Calculated properties

SrPd2AsBi in I4mm was studied in r2SCAN, where its energy of formation equals -0.70 eV/atom.
BiIn2F in P4/nmm was studied in PBE+D3 (remark: doubtful: it includes the strain energy of another functional's geometry), where its energy of formation equals -0.80 eV/atom.
ZrCrCN in P4/mmm was studied in PBEsol, where its energy of formation equals -0.70 eV/atom.
Sn5SbAs6 in Cm was studied in PBEsol (remark: doubtful: it includes the strain energy of another functional's geometry), where its energy of formation equals 0.00 eV/atom.
As measured, Nb2O5 (phase not stated) has a formation enthalpy of -1910 kJ/mol (298 K). Within SevenNet-0 (machine-learned potential), Nb2O5 in I4/mmm is found to have an energy of formation of -2.47 eV/atom.
CdGePBi in R3m was studied in r2SCAN, where its energy of formation equals 0.10 eV/atom.
Within PBE+D3(BJ), Hf2S3Se in P3m1 is found to have an energy of formation of -1.60 eV/atom.
Within optB88-vdW, NbTiCrN3 in P3m1 (remark: doubtful: it includes the strain energy of another functional's geometry) is found to have an energy of formation of -1.48 eV/atom.
Nb2TiN3 in P-3m1 was studied in PET-OMat-S (machine-learned potential), where its energy of formation equals -1.21 eV/atom.
LuYLa2O6 in Pm was studied in PBE, where its energy of formation equals -3.48 eV/atom.
CrCuLiF6 in P4_2nm was studied in PBE+U, where its energy of formation equals -2.67 eV/atom.
InNaTe2 in I4/mcm was studied in r2SCAN, where its energy of formation equals -0.75 eV/atom.
As measured, Ni3P (I-4) has a formation enthalpy of -220 kJ/mol. Ni3P in P6_3/mmc was studied in SevenNet-l3i5 (machine-learned potential), where its energy of formation equals -0.30 eV/atom.
Within PET-OMat-S (machine-learned potential), ZnMnSeTe in R-3m is found to have an energy of formation of -0.26 eV/atom.
Within AM05, TiHf2S4Se2 in P-3m1 (remark: doubtful: it includes the strain energy of another functional's geometry) is found to have an energy of formation of -1.40 eV/atom.
Within BLYP, In2VCS in P-6m2 is found to have an energy of formation of 0.06 eV/atom.